Calculated properties

formula; space group; system; method; remark; result
IrRh4; I4/m; -; r²SCAN; -; mean density of states in a window of roughly ±0.2 eV centred on E_F 1.205 states/eV per atom
HfCrS2Te2; P2/m; -; r2SCAN+rVV10; doubtful: the k-mesh, or the interpolation on it, may be too coarse; "mean density of states in a window of roughly ±0.2 eV centred on E_F 0.374 states/eV per atom; spin polarisation in the vicinity of the Fermi level 43.82 %"
HfPt2Au; P4/mmm; -; HSE06; -; "mean density of states in a window of roughly ±0.2 eV centred on E_F 0.216 states/eV per atom; mean Fermi speed 8.869 10⁵ m/s"
Hf4SnC2Bi; P-6m2; Bi_Hf^× (site 1 of 2), 32-atom cell, from the pure elements; MACE-MPA-0 (machine-learned potential); -; formation enthalpy 4.17 eV
cinnabar-type CdTe; P3121; Hg_Cd, 1 in 12; PBEsol; -; calculated electronic gap between occupied and empty levels 0.000 eV
CoNi2Cu; R-3m; (11-20) surface, 6.2 Å film; PBEsol; -; "mean density of states in a window of roughly ±0.2 eV centred on E_F 1.106 states/eV per atom; spin polarisation in the vicinity of the Fermi level -67.25 %; largest single-site spin moment (m_max) 1.929 μ_B"
V5Pd7; C2/m; B_i^×, 36-atom cell; r²SCAN; doubtful; "mean density of states in a window of roughly ±0.4 eV centred on E_F 0.807 states/eV per atom; spin polarisation in the vicinity of the Fermi level 1.24 %; net magnetic moment of the simulation cell (spin only) 3.727 μ_B; largest single-site spin moment (m_max) 1.637 μ_B"
Sc2Cu2Bi; P4/mbm; -; MACE-MPA-0 (machine-learned potential); -; "c44 38.29 GPa; polycrystalline Poisson's ratio ν (Hill average) 0.317; isotropic aggregate V_P 3.988 km/s; transverse sound velocity v_t of the polycrystalline aggregate 2.063 km/s; Debye temperature from elastic wave velocities 256.8 K"